IrAl in Pm-3m, #221, suspended 0.59 nm diameter [100]-oriented nanowire, 6 atoms per repeat, as Al3Ir3; RPBE on rescaled r2SCAN geometries (remark: functionals differ widely on its moments; its moments gain little, and may vanish with more k-points); density of states at the Fermi level 0.686 states/(eV atom)